gaseous tris(isopropylcyclopentadienyl)lanthanum (La(iPrCp)3), C atom (bonded to H, 2 C and La; C-C 1.41 Å, C-La 2.83 Å; one of 6 alike), gas phase, single molecule
functional: PBEsol ΔSCF on r²SCAN+rVV10 geometries
remark: its lab check passed, but lacked some of these elements
C 1s CEBE (vs. vacuum, calibrated to one measured line): 289.39 eV
XPS chemical shift of C 1s vs. C bonded to 4 H in CH4(g): -1.45 eV

OH-terminated amorphous SiO2 (4.1 OH nm⁻²), C atom (in C16H41HfN4; bonded to 2 H, N and C; C-N 1.45 Å, C-C 1.52 Å; one of 5 alike) of reacted Hf(NEt2)4 (turned into C16H41HfN4 (with H from the slab, on O)), coverage 0.34 × 10¹⁴ cm⁻²
functional: HSE06 ΔSCF on r²SCAN+rVV10 geometries
remark: its lab check passed, but had no case like this; one small patch, and a learned potential made the glass; the surface is metastable, as it has a lower form; other products may be lower
BE(C 1s) relative to E_vac of the surface prior to adsorption (single-line experimental calibration): 290.65 eV

clean Mo(110) surface, C atom (in C10H9ClHf; bonded to 2 C and Hf, and to 2 Mo of the surface) of reacted HfCp2Cl2 (split into C10H9ClHf (on Mo), H (on Mo) and Cl (on Mo)), coverage 0.89 × 10¹⁴ cm⁻²
functional: PBEsol ΔSCF on r²SCAN+rVV10 geometries
remark: its lab check passed, but had no case like this; other products may be lower
EB(C 1s) (EF = 0, calibrated to one experimental line): 284.36 eV

(2×2)-O/Ru(0001) (0.25 ML, hcp hollow), C atom (bonded to H, C and N; C-C 1.36 Å, C-N 1.37 Å) of intact adsorbed imidazole, coverage 0.99 × 10¹⁴ cm⁻²
functional: RPBE ΔSCF on r²SCAN+rVV10 geometries
remark: its lab check passed, but had no case like this; the hole is probably overscreened in this small cell
EB(C 1s) (EF = 0, calibrated to one experimental line): 285.80 eV

hydroxylated monoclinic ZrO2(-111), with 4.5 bridging OH per nm², C atom (in CH3O3S; bonded to 3 H and S) of reacted MeSO3H (split into CH3O3S (on Zr) and H (on O)), coverage 0.75 per nm²
functional: HSE06 ΔSCF on r²SCAN+rVV10 geometries
remark: its lab check passed, but had no case like this; other products may be lower
BE(C 1s) relative to E_vac of the surface prior to adsorption (single-line experimental calibration): 291.20 eV

(2×2) phase of fcc-site O on Ir(111) at 1/4 ML coverage, C atom (in C2H5; bonded to 2 H and C, and to O of the surface) of reacted AlEt3 (split into C4H10Al (on Ir and O) and C2H5 (on O)), coverage 0.98 × 10¹⁴ cm⁻²
functional: PBEsol ΔSCF on r²SCAN+rVV10 geometries
remark: its lab check passed, but had no case like this; other products may be lower
EB(C 1s) (EF = 0, calibrated to one experimental line): 285.82 eV

monoclinic HfO2(-111) hydroxylated to 2.3 bridged and 2.3 terminal OH groups/nm², C atom (in C12H14Hf; bonded to H, 2 C and Hf; one of 8 alike) of the adsorbed product of the step O-H* + O-Hf(MeCp)2(OMe)* → (O)2Hf(MeCp)2* + MeOH (earlier: Hf(MeCp)2Me(OMe) binds at O-H and loses Me as CH4), coverage 0.76 × 10¹⁴ cm⁻²
functional: PBEsol ΔSCF on r²SCAN+rVV10 geometries
remark: its lab check passed, but had no case like this; the product may have lower forms
BE(C 1s) relative to E_vac of the surface prior to adsorption (single-line experimental calibration): 289.68 eV

pristine RuAl (110) facet, C atom (in C5MoO5; bonded to O and Mo; one of 2 alike) of reacted Mo(CO)6 (split into C5MoO5 (on Al and Ru) and CO (on Al and Ru)), coverage 1.00 × 10¹⁴ cm⁻²
functional: RPBE ΔSCF on r²SCAN+rVV10 geometries
remark: its lab check passed, but had no case like this; other products may be lower
EB(C 1s) (EF = 0, calibrated to one experimental line): 285.56 eV

AlN(0001), with NH2 on three in four of the top Al atoms and NH3 on the rest, C atom (in CHO2, which has no bond to the surface; bonded to H and 2 O) of reacted HCOOH (split into CHO2 (with no bond to the surface) and H (on N)), coverage 1.00 per nm²
functional: r²SCAN ΔSCF on r²SCAN+rVV10 geometries
remark: its lab check passed, but had no case like this; the slab has an unscreened polarization field; the slab's own field lowers the top's lines by roughly 0.55 eV against the substrate's; other products may be lower
BE(C 1s) relative to E_vac of the surface prior to adsorption (single-line experimental calibration): 291.65 eV

pristine NiAl (110) facet, C atom (bonded to 2 H and C, and to Ni of the surface; one of 2 alike) of intact adsorbed C2H4, coverage 1.08 × 10¹⁴ cm⁻²
functional: RPBE ΔSCF on r²SCAN+rVV10 geometries
remark: its lab check passed, but had no case like this
EB(C 1s) (EF = 0, calibrated to one experimental line): 283.98 eV

Si(100)-(2×1), with one OH and one H on each dimer, and every OH on the same side of the row, C atom (in C11H24N3Zr; bonded to 3 H and N; C-N 1.47 Å; one of 4 alike) of reacted ZrCp(NMe2)3 (turned into C11H24N3Zr (with H from the slab, on O)), coverage 0.85 per nm²
functional: HSE06 ΔSCF on r²SCAN+rVV10 geometries
remark: its lab check passed, but had no case like this; other products may be lower
BE(C 1s) relative to E_vac of the surface prior to adsorption (single-line experimental calibration): 290.41 eV

bare β-Si3N4(0001), C atom (in C2H5S; bonded to 3 H and C) of reacted EtSH (split into C2H5S (on N and Si) and H (on Si)), coverage 0.67 per nm²
functional: PBEsol ΔSCF on r²SCAN+rVV10 geometries
remark: its lab check passed, but had no case like this; the surface is metastable, as it has a lower form; other products may be lower
BE(C 1s) relative to E_vac of the surface prior to adsorption (single-line experimental calibration): 290.73 eV

clean W(110) surface, C atom (bonded to H and 2 C, and to 2 W of the surface) of intact adsorbed Ru(EtCp)2, coverage 0.88 × 10¹⁴ cm⁻²
functional: RPBE ΔSCF on r²SCAN+rVV10 geometries
remark: its lab check passed, but had no case like this; partly dissociated, with a bond stretched by over 18%
EB(C 1s) (EF = 0, calibrated to one experimental line): 284.81 eV

clean NiSi(010) surface (indexed in Pnma with b as the shortest axis), C atom (in C3H5O; bonded to 3 H and C) of reacted EtCOOH (split into C3H5O (on Ni and Si) and OH (on Si)), coverage 0.89 × 10¹⁴ cm⁻²
functional: r²SCAN ΔSCF on r²SCAN+rVV10 geometries
remark: its lab check passed, but had no case like this; the thin slab distorts; the surface is metastable, as it has a lower form; other products may be lower
EB(C 1s) (EF = 0, calibrated to one experimental line): 284.36 eV

gaseous bis(cyclopentadienyl)dimethylzirconium (ZrCp2Me2), C atom (bonded to 3 H and Zr; one of 2 alike), gas phase, single molecule
functional: r²SCAN ΔSCF on r²SCAN+rVV10 geometries
remark: its lab check passed, but lacked some of these elements
C 1s CEBE (vs. vacuum, calibrated to one measured line): 288.39 eV
XPS chemical shift of C 1s vs. C bonded to 4 H in CH4(g): -2.45 eV
initial-state term of ΔEB(C 1s) relative to C attached to 4 H in CH4 gas: -0.89 eV
final-state contribution to the C 1s core-level shift relative to C bonded to 4 H in gas-phase CH4: -1.56 eV

gaseous diisopropyltellurium (Te(iPr)2), C atom (bonded to 3 H and C; one of 4 alike), gas phase, single molecule
functional: HSE06 ΔSCF on r²SCAN+rVV10 geometries
remark: its lab check passed, but lacked some of these elements
C 1s CEBE (vs. vacuum, calibrated to one measured line): 290.46 eV
XPS chemical shift of C 1s vs. C bonded to 4 H in CH4(g): -0.38 eV